With HSE06 ΔSCF on r2SCAN+rVV10 geometries, we obtain for a Cl atom (bonded to Al of the surface) of reacted SiHCl3 (split into Cl2H2OSi (with OH from the slab, with no bond to the surface) and Cl (on Al)) on amorphous Al2O3 with 7.2 OH per nm² (coverage 0.90 per nm²) (remark: not checked against measurements; one small patch, and a learned potential made the glass; the surface is metastable, as it has a lower form; other products may be lower) a core-level Cl 2p3/2 binding-energy shift (relative to Cl bonded to Si in gaseous SiHCl3) of -3.20 eV.
Calculations on the aqueous cleavage of the Si-O bond of Si(OH)-O at a corner of the cage Si4O6, whose other corners bear H (a cluster model of SiO2) by water (3 further explicit waters, in pure water, an alternative to the lowest path found, associative path) with ωB97M-V/SMD//B3LYP-D4 (remark: this method missed its lab check) yield a Gibbs energy barrier at 25 °C (largest rise from the reactants or any minimum reached first) of 67.7 kJ/mol.